First-principles data

[r2SCAN] orthorhombic SrSnO3 (Pnma) (remark: doubtful: it includes the strain energy of another functional's geometry): formation energy = -2.54 eV per atom
[PBEsol] LiScRu2O6 (I-42m): formation energy = -1.64 eV per atom
[PBE+D3(BJ)] AgIn2Sn2 (I4mm): formation energy = 0.02 eV per atom
[PBEsol] Cd4SSe2Te (P3m1): formation energy = -0.52 eV per atom
[PBEsol] V2Mo2Ge3Si5 (Amm2): formation energy = -0.42 eV per atom
[LDA] Y2ScInN4 (Cccm) (remark: doubtful: it includes the strain energy of another functional's geometry): formation energy = -1.80 eV per atom
[PET-OMAD-S (machine-learned potential)] AlBP2 (P-4m2): formation energy = -0.26 eV per atom
[PBEsol] ZnGa2 (P4/mmm): formation energy = 0.03 eV per atom
[r2SCAN] Hf2TiNbO8 (P1) (remark: doubtful: it includes the strain energy of another functional's geometry): formation energy = -3.49 eV per atom
[optB88-vdW] Al5GaSb6 (P31m) (remark: doubtful: it includes the strain energy of another functional's geometry): formation energy = -0.25 eV per atom
[PBE+D3] CaSn2ZnO4 (I4mm): formation energy = -1.53 eV per atom
[TPSS] CdZn3S4 (R3m) (remark: doubtful: it includes the strain energy of another functional's geometry): formation energy = -0.71 eV per atom
[optB88-vdW] Zr2TaNbN4 (Pmm2): formation energy = -1.67 eV per atom
[PET-OMat-S (machine-learned potential)] BiGaSe2Te (R3m) (remark: doubtful: it includes the strain energy of another functional's geometry): formation energy = -0.28 eV per atom
[LDA] Zn2SbBr (R3m): formation energy = -0.15 eV per atom
[PBEsol] Mn2SeSO8 (Amm2): formation energy = -1.23 eV per atom
[PW91] Ga6As (R-3m) (remark: doubtful: it includes the strain energy of another functional's geometry): formation energy = 0.02 eV per atom
[PET-OMat-S (machine-learned potential)] PtCuAl (F-43m): formation energy = -0.29 eV per atom
[rev-vdW-DF2] SnGeSb2Se5 (R3m): formation energy = -0.29 eV per atom
[revPBE] TiMoCo2 (Fm-3m): formation energy = -0.08 eV per atom
[PBEsol] SrZn3O4 (R-3m): formation energy = -1.63 eV per atom
[LDA] HgSnSeTe (Ima2) (remark: doubtful: it includes the strain energy of another functional's geometry): formation energy = -0.09 eV per atom
[optB88-vdW] NaLiTaNbO6 (C2): formation energy = -2.88 eV per atom
[PET-OMAD-S (machine-learned potential)] molybdenum diboride (MoB2) (P6_3/mmc): formation energy = -0.42 eV per atom; vs experimental value: MoB2 (phase not stated): formation enthalpy -23 kcal/mol (298 K)
[LDA] Sr2ZrRuO6 (I4/m) (remark: doubtful: it includes the strain energy of another functional's geometry): formation energy = -3.01 eV per atom
[LDA] Sc2GeSb2Se7 (P-3m1): formation energy = -0.83 eV per atom
[PBE+U] LuCr3Fe4O12 (C2/m): formation energy = -2.02 eV per atom
[LDA] Al2ZnO4 spinel (Fd-3m) (remark: doubtful: it includes the strain energy of another functional's geometry): formation energy = -2.94 eV per atom; vs experimental value: formation enthalpy -493.6 kcal/mol (gahnite, 298 K)
[MACE-MPA-0 (machine-learned potential)] MnCo4 (R-3m): formation energy = 0.05 eV per atom
[PBE] Ga3PAs2 (P3m1), ordered P3m1 structure with 33% unlike-atom pairs: formation energy = -0.35 eV per atom
[PBE] potassium tetraselenoantimonate (K3SbSe4) (R3c): formation energy = -0.86 eV per atom
[PBE+U] GdAg2TlS3 (Pnma): formation energy = -1.07 eV per atom